Task: estimate the r2SCAN+rVV10 result for monoclinic copper ruthenium oxide CuRuO5 (C2/c, no. 15) (remark: the magnetic order is undecided).
Answer: magnetic moment 0.1 μB per atom

Task: estimate the DFT-r2SCAN result for InIrO (P-3).
Answer: magnetic moment 0.0 μB per atom

Q: What does r2SCAN+U give for orthorhombic barium manganese oxide BaMnO2 (Pnma, no. 62)?
A: The magnetic moment is 0.0 μB per atom.

Q: What does r2SCAN+U give for orthorhombic magnesium ruthenium oxide Mg3RuO5 (Cmme, no. 67)?
A: The magnetic moment is 0.0 μB per atom.

Task: estimate the r2SCAN+U result for monoclinic nickel scandium oxide NiSc2O5 (C2/c, no. 15).
Answer: magnetic moment 0.0 μB per atom

Task: estimate the revTPSS result for ScNbFe3Co (R3m) (remark: the magnetic order is undecided).
Answer: magnetic moment 0.0 μB per atom

Q: What does DFT-r2SCAN give for tetragonal lithium iron cobalt arsenide Li4Fe4CoAs5 (P4/n, no. 85) (remark: the magnetic order is undecided)?
A: The magnetic moment is 0.0 μB per atom.

Task: estimate the DFT-r2SCAN result for tetragonal CaNF (P4/nmm, no. 129).
Answer: magnetic moment 0.0 μB per atom

Task: estimate the r2SCAN+rVV10 result for orthorhombic ordered NiSe0.5S0.5 (Pbcm, no. 57).
Answer: magnetic moment 0.0 μB per atom

Q: What does r2SCAN+rVV10 give for trigonal titanium tin selenide Ti2SnSe6 (P-31m, no. 162)?
A: The magnetic moment is 0.0 μB per atom.

Task: estimate the r2SCAN+U+rVV10 result for monoclinic copper zinc oxide CuZn3O4 (Pc, no. 7) (remark: the magnetic order is undecided).
Answer: magnetic moment 0.0 μB per atom

Q: What does DFT-r2SCAN give for rhombohedral lithium manganese phosphide LiMnP (R-3m, no. 166)?
A: The magnetic moment is 0.0 μB per atom.

Task: estimate the DFT-r2SCAN result for trigonal intermetallic NdHfAl2 (P-3m1, no. 164) (remark: 4f moments left out; the magnetic order is undecided).
Answer: magnetic moment 0.1 μB per atom

Task: estimate the DFT-r2SCAN result for orthorhombic ordered Sr0.6Ca0.4O (Immm, no. 71).
Answer: magnetic moment 0.0 μB per atom

Q: What does DFT-r2SCAN give for cubic platinum silicide Pt8Si3 (Pm-3m, no. 221)?
A: The magnetic moment is 0.0 μB per atom.

Task: estimate the DFT-r2SCAN result for CsNaSrSi4 (P213).
Answer: magnetic moment 0.0 μB per atom

Q: What does DFT-r2SCAN give for cubic tantalum osmium arsenide TaOsAs (F-43m, no. 216)?
A: The magnetic moment is 0.0 μB per atom.

Q: What does r2SCAN+rVV10 give for triclinic aluminum tantalum tungsten oxide AlTaWO7 (P1, no. 1)?
A: The magnetic moment is 0.0 μB per atom.

Q: What does DFT-r2SCAN give for monoclinic yttrium scandium oxide Y3ScO6 (Pm, no. 6)?
A: The magnetic moment is 0.0 μB per atom.

Task: estimate the DFT-r2SCAN result for tetragonal strontium tin germanide Sr5Sn2Ge (P4/mbm, no. 127).
Answer: magnetic moment 0.0 μB per atom

Task: estimate the DFT-r2SCAN result for MoGaB (P-3m1).
Answer: magnetic moment 0.0 μB per atom

Task: estimate the DFT-r2SCAN result for HfFe2Pt5 (P4/mmm) (remark: the magnetic order is undecided).
Answer: magnetic moment 0.9 μB per atom

Q: What does DFT-PBEsol give for rhombohedral hafnium nitride (R-3m, no. 166)?
A: The magnetic moment is 0.0 μB per atom.

Task: estimate the DFT-r2SCAN result for Ca6Pt3Ge5P10 (P-1).
Answer: magnetic moment 0.0 μB per atom

Task: estimate the DFT-r2SCAN result for Cs15Au16 (Pmm2).
Answer: magnetic moment 0.0 μB per atom

Q: What does r2SCAN+rVV10 give for monoclinic Ag2S2O5 (Cm, no. 8)?
A: The magnetic moment is 0.0 μB per atom.

Q: What does DFT-r2SCAN give for orthorhombic intermetallic V2InSn3 (Cmmm, no. 65)?
A: The magnetic moment is 0.0 μB per atom.

Q: What does DFT-r2SCAN give for Mg3Fe2H14 (P-4)?
A: The magnetic moment is 0.0 μB per atom.

Task: estimate the DFT-r2SCAN result for Mg2Ga2O5 (C2).
Answer: magnetic moment 0.0 μB per atom

Task: estimate the DFT-r2SCAN result for tetragonal potassium cobalt oxide KCo4O8 (I4/m, no. 87) (remark: the magnetic order is undecided).
Answer: magnetic moment 0.0 μB per atom

Task: estimate the r2SCAN+rVV10 result for AcAgS2 (R-3m).
Answer: magnetic moment 0.0 μB per atom

Task: estimate the DFT-r2SCAN result for monoclinic YMn2GaZr2N6 (Cm, no. 8).
Answer: magnetic moment 0.0 μB per atom